alpha-Al2O3 (space group R-3c), Co on Al's site, net spin 0 μB at charge 0 and 1 μB at charge -1, in a metastable form at charge -1 | r2SCAN + one-dimensional multiphonon theory with HSE06 coupling (remark: a lower electronic state was found; other routes probably dominate; such values missed their lab check badly, and real capture can be far faster) | direct multiphonon capture cross-section at 300 K (hole capture at charge -1): 2.5e-23 cm²
InN (P63mc) with O on 6.25% of the N sites (2.0×10²¹ cm⁻³), periodic array of neutral dopants, at the undoped r2SCAN lattice | r²SCAN (remark: not checked against measurements) | change from spin-orbit coupling in the Fermi level's depth in the band (undoped host with as many electrons in rigid bands): -0.002 eV
Ru(acac)2(CO)$_2$* → Ru(acac)2(CO)* + CO* step on ruthenium (0001) bearing 13.2 adsorbed Al atoms per nm², 1.59 nm² cell, acac: acetylacetonate | rev-vdW-DF2 (remark: this method missed its lab check on clean surfaces' barriers; the barrier may be far too high, as the path may not begin at the reactant's lowest pose; the surface itself rearranges; the search may have missed a lower arrangement of the layer) | energy of the transition state relative to the gas-phase reactant: -1.88 eV
amorphous In-Zn-O with In:Zn = 5:1, In atom (with a share of the trapped electrons; neighbours O at 2.07, 2.26 and 2.28 Å; nearest metal In at 2.93 Å; 2.61 Å from the defect) at interstitial H (charge -1; as a hydroxyl; nearest metals In at 2.6 Å, In at 2.6 Å, In at 2.7 Å, Zn at 2.9 Å and In at 2.9 Å) | r²SCAN (remark: a learned potential made the glass; it may ionize in a larger cell; metals trap two of the electrons, and in HSE06 such forms are almost never as stable as charge +1; includes a lasting rearrangement of the glass) | gain of s electrons in the atom's sphere (relative to the same atom without the defect): 0.23
Si2CN4 (space group Aea2), W on Si's site | r2SCAN with HSE06 band edges (remark: such peaks were too low in GaN) | emission peak if radiative (electron capture at charge +1): 2.34 eV
a-InGaZnO (In:Ga:Zn = 1:3:6), Zn atom (bonded to 4 O at 1.90 to 2.08 Å), defect-free, quenched sample 5 | LAK on r2SCAN geometries (remark: such values missed their lab check; a learned potential made the glass) | quadrupole coupling C_Q of ⁶⁷Zn: -23.0 MHz
the reaction ZrCp2Cl2* → Zr(cyclo[CCHCHCHCH])CpCl2* + H* on Al-terminated D023-ZrAl3(110) | harmonic transition-state theory on RPBE//rev-vdW-DF2 | log10 of the forward rate constant in s⁻¹ (200 °C): 1.9 | log10 of the forward rate constant in s⁻¹ (300 °C): 3.7 | log10 of the forward rate constant in s⁻¹ (400 °C): 5.0 | log10 of the backward rate constant in s⁻¹ (300 °C, per site at unit coverages): 6.8 | log10 of the reaction probability per collision from the gas (300 °C): -14.0
amorphous Ga-Zn-O with Ga:Zn = 5:1, O atom (of a hydroxyl; neighbours Ga at 1.89 Å (which has 4 O), Ga at 1.94 Å (4 O); H at 0.968 Å; 0.97 Å from the defect) at interstitial H (charge +1; as a hydroxyl; nearest metals Ga at 2.5 Å, Ga at 2.6 Å, Ga at 3.1 Å, Ga at 3.4 Å and Ga at 3.5 Å) | r²SCAN (remark: such values missed their lab check; a learned potential made the glass) | quadrupole coupling C_Q of ¹⁷O: 8.29 MHz | field-gradient asymmetry η: 0.62
bare GaAs(110), Zr atom (bonded to 4 Cl, and to 2 As and Ga of the surface) of intact adsorbed ZrCl4, coverage 0.74 per nm² | r2SCAN on r2SCAN+rVV10 geometries | Bader charge of Zr (ground state): 2.29 e
zinc-blende BP (space group F$\bar{4}$3m, No. 216), Sr on the B site (Sr$_{\mathrm{B}}$) | DD-RSH-CAM (remark: not converged with the cell's size; this method missed its lab check on levels) | zero phonon line (hole capture at charge -1): 1.07 eV
the reaction MoO2Br* → MoO2* + Br* on Mo/Si-terminated tetragonal MoSi2(110) | harmonic transition-state theory on rev-vdW-DF2 (remark: this method missed its lab check on barriers; no saddle, and the path may rise further) | log10 of the forward rate constant in s⁻¹ (200 °C): 10.6 | log10 of the forward rate constant in s⁻¹ (300 °C): 10.9 | log10 of the forward rate constant in s⁻¹ (400 °C): 11.1 | log10 of the backward rate constant in s⁻¹ (300 °C, per site at unit coverages): 11.3
Al(N(CH3)2)3 adsorbed on Al-terminated θ-CuAl2(001) precovered with 1.1 iPr-amd per nm², 1.83 nm² cell, iPr-amd: N,N'-diisopropylacetamidinate | rev-vdW-DF2 (remark: the surface itself rearranges) | shortest bond from adsorbate Al to surface Al: 2.66 Å | shortest bond from adsorbate N to surface Al: 2.00 Å | longest Al-N bond length within the adsorbate: 1.98 Å | longest C-N bond length within the adsorbate: 1.49 Å
amorphous Ga-Zn-O with Ga:Zn = 2:1, O atom (neighbours Ga at 1.80 Å (which has 4 O), Ga at 1.94 Å (5 O), Ga at 1.97 Å (3 O); 2.9 Å from the defect) at an O vacancy with one H 3.0 Å away (charge 0; as H on metal; the missing O was bonded to 2 Ga and 2 Zn; the metals nearest to the vacant site are Ga at 1.9 Å, Zn at 2.1 Å, Ga at 2.1 Å, Zn at 3.2 Å and Ga at 3.2 Å) | r²SCAN (remark: not checked against measurements; a learned potential made the glass; this form is never the stable one in HSE06) | isotropic ¹⁷O hyperfine coupling: -33.3 MHz | principal ¹⁷O hyperfine value (smallest in size): -23.4 MHz | principal ¹⁷O hyperfine value (middle in size): -23.5 MHz | principal ¹⁷O hyperfine value (largest in size): -53.1 MHz
amorphous In-Ga-O with In:Ga = 1:2, O atom (neighbours Ga at 1.88 Å (which has 5 O), In at 2.16 Å (5 O), In at 2.20 Å (5 O), Ga at 2.20 Å (5 O); 1.39 Å from the defect) at an O vacancy (charge 0; the missing O was bonded to 2 In and 2 Ga; nearest metals In at 1.8 Å, Ga at 2.1 Å, Ga at 2.1 Å, In at 2.6 Å and Ga at 3.3 Å), 1 eV broadening, energy scale calibrated to ZnO's measured peak | LAK with a full core hole on r2SCAN geometries (remark: not checked against measurements; a learned potential made the glass) | peak cross-section of the O K-edge absorption (1st of 3 peaks): 1.16 Mb | peak cross-section of the O K-edge absorption (2nd of 3 peaks): 1.08 Mb | peak cross-section of the O K-edge absorption (3rd of 3 peaks): 0.58 Mb
amorphous In-Ga-O with In:Ga = 2:1, O atom (bonded to 3 In and 1 Ga; 2.60 Å from the defect) at an O vacancy (charge 0; the missing O was bonded to 2 In and 1 Ga; nearest metals In at 1.9 Å, In at 2.1 Å, Ga at 2.2 Å, In at 3.6 Å and In at 3.6 Å) | HSE06 on r2SCAN geometries (remark: such values missed their lab check; a learned potential made the glass; it may ionize in a larger cell) | quadrupole coupling C_Q of ¹⁷O: -3.38 MHz
BN (space group F$\bar{4}$3m, No. 216), complex of a H interstitial defect and Mg on the B site (H$_{\mathrm{i}}$–Mg$_{\mathrm{B}}$), charge +1, spin 1/2, about Cs symmetry, nucleus: N with 3 B at 1.52 Å and 1 Mg at 1.86 Å, with the most spin | r2SCAN on HSE06 geometries (remark: probably depends on the cell's size; in a test radical the isotropic part was over 25% off the all-electron value) | isotropic ¹⁴N hyperfine coupling a: 14.4 MHz | axial ¹⁴N hyperfine coupling b (A∥ = a + 2b): 12.8 MHz